Calculated properties

With HSE06 on r²SCAN geometries, we obtain for an amorphous oxide with a metal composition of In:Ga:Zn = 1:1:2 (defect-free) (remark: such values missed their lab check; a learned potential made the glass) a mean size of the quadrupole coupling C_Q of ¹⁷O (mean over 8 quenched samples) of 3.66 MHz, a mean size of the quadrupole coupling C_Q of ¹⁷O (lowest of 8 quenched samples) of 3.43 MHz, a mean size of the quadrupole coupling C_Q of ¹⁷O (highest of 8 quenched samples) of 3.82 MHz, a scatter (1σ) of the mean size of the quadrupole coupling C_Q of ¹⁷O (over 8 quenched samples) of 0.11 MHz, a mean size of the quadrupole coupling C_Q of ⁶⁷Zn (mean over 8 quenched samples) of 23.0 MHz and a mean size of the quadrupole coupling C_Q of ⁶⁷Zn (lowest of 8 quenched samples) of 20.7 MHz.
Calculations on the 102 O atoms in amorphous In-Ga-Zn oxide (In:Ga:Zn = 4:1:1) (defect-free, quenched sample 7) with r²SCAN with semicore states (remark: such values missed their lab check; a learned potential made the glass) yield a mean size of the quadrupole coupling C_Q of ¹⁷O (over all) of 3.57 MHz, a mean size of the quadrupole coupling C_Q of ¹⁷O (over the 45 bonded to 3 metals) of 4.75 MHz and a mean size of the quadrupole coupling C_Q of ¹⁷O (over the 57 bonded to 4 metals) of 2.64 MHz.
Calculations on the 84 O atoms in indium zinc oxide (amorphous, 1 In per 2 Zn) (defect-free, quenched sample 3) with r²SCAN with semicore states (remark: such values missed their lab check; a learned potential made the glass) yield a mean size of the quadrupole coupling C_Q of ¹⁷O (over all) of 2.21 MHz, a mean size of the quadrupole coupling C_Q of ¹⁷O (over the 3 bonded to 3 metals) of 3.97 MHz, a mean size of the quadrupole coupling C_Q of ¹⁷O (over the 76 bonded to 4 metals) of 2.13 MHz and a mean size of the quadrupole coupling C_Q of ¹⁷O (over the 5 bonded to 5 metals) of 2.28 MHz.
With r²SCAN with semicore states, we obtain for indium gallium oxide (amorphous, 1 In per 1 Ga) (defect-free) (remark: such values missed their lab check; a learned potential made the glass) a mean size of the quadrupole coupling C_Q of ¹⁷O (mean over 8 quenched samples) of 4.19 MHz, a mean size of the quadrupole coupling C_Q of ¹⁷O (lowest of 8 quenched samples) of 3.92 MHz, a mean size of the quadrupole coupling C_Q of ¹⁷O (highest of 8 quenched samples) of 4.43 MHz, a scatter (1σ) of the mean size of the quadrupole coupling C_Q of ¹⁷O (over 8 quenched samples) of 0.18 MHz, a mean size of the quadrupole coupling C_Q of ⁷¹Ga (mean over 8 quenched samples) of 18.0 MHz and a mean size of the quadrupole coupling C_Q of ⁷¹Ga (lowest of 8 quenched samples) of 16.6 MHz.
Calculations on a-InGaZnO4 (cooling rate 3 K/ps) (defect-free) with r2SCAN (remark: such values missed their lab check; a learned potential made the glass) yield a mean size of the quadrupole coupling C_Q of ¹⁷O (mean over 8 quenched samples) of 3.64 MHz, a mean size of the quadrupole coupling C_Q of ¹⁷O (lowest of 8 quenched samples) of 3.33 MHz, a mean size of the quadrupole coupling C_Q of ¹⁷O (highest of 8 quenched samples) of 3.84 MHz, a scatter (1σ) of the mean size of the quadrupole coupling C_Q of ¹⁷O (over 8 quenched samples) of 0.15 MHz, a mean size of the quadrupole coupling C_Q of ⁶⁷Zn (mean over 8 quenched samples) of 21.6 MHz and a mean size of the quadrupole coupling C_Q of ⁶⁷Zn (lowest of 8 quenched samples) of 20.6 MHz.
With r2SCAN, we obtain for an amorphous oxide with a metal composition of In:Ga:Zn = 10:1:1 (defect-free) (remark: such values missed their lab check; a learned potential made the glass) a mean size of the quadrupole coupling C_Q of ¹⁷O (mean over 7 quenched samples) of 3.10 MHz, a mean size of the quadrupole coupling C_Q of ¹⁷O (lowest of 7 quenched samples) of 2.95 MHz, a mean size of the quadrupole coupling C_Q of ¹⁷O (highest of 7 quenched samples) of 3.32 MHz, a scatter (1σ) of the mean size of the quadrupole coupling C_Q of ¹⁷O (over 7 quenched samples) of 0.12 MHz, a mean size of the quadrupole coupling C_Q of ⁶⁷Zn (mean over 7 quenched samples) of 21.6 MHz and a mean size of the quadrupole coupling C_Q of ⁶⁷Zn (lowest of 7 quenched samples) of 15.8 MHz.
With r²SCAN with semicore states, we obtain for the 90 O atoms in amorphous oxide with a metal composition of In:Ga:Zn = 5:1:6 (defect-free, quenched sample 5) (remark: such values missed their lab check; a learned potential made the glass) a mean size of the quadrupole coupling C_Q of ¹⁷O (over all) of 3.05 MHz, a mean size of the quadrupole coupling C_Q of ¹⁷O (over the 24 bonded to 3 metals) of 4.44 MHz and a mean size of the quadrupole coupling C_Q of ¹⁷O (over the 66 bonded to 4 metals) of 2.55 MHz.
With LAK on r²SCAN geometries, we obtain for the 84 O atoms in gallium zinc oxide (amorphous, 1 Ga per 2 Zn) (defect-free, quenched sample 3) (remark: such values missed their lab check; a learned potential made the glass) a mean size of the quadrupole coupling C_Q of ¹⁷O (over all) of 3.43 MHz, a mean size of the quadrupole coupling C_Q of ¹⁷O (over the 37 bonded to 3 metals) of 4.49 MHz and a mean size of the quadrupole coupling C_Q of ¹⁷O (over the 47 bonded to 4 metals) of 2.60 MHz.
With LAK on r²SCAN geometries, we obtain for the 78 O atoms in gallium zinc oxide (amorphous, 1 Ga per 5 Zn) (defect-free, quenched sample 5) (remark: such values missed their lab check; a learned potential made the glass) a mean size of the quadrupole coupling C_Q of ¹⁷O (over all) of 2.92 MHz, a mean size of the quadrupole coupling C_Q of ¹⁷O (over the 22 bonded to 3 metals) of 4.15 MHz and a mean size of the quadrupole coupling C_Q of ¹⁷O (over the 54 bonded to 4 metals) of 2.43 MHz.